First-principles data

OFR2 gives LaAg4Al3 intermetallic (space group R-3m, #166) (remark: doubtful: it includes the strain energy of another functional's geometry) a formation energy from the elements of -0.20 eV per atom.
r²SCAN gives CPb2Si5 (space group P3m1, #156) a formation energy from the elements of 0.67 eV per atom.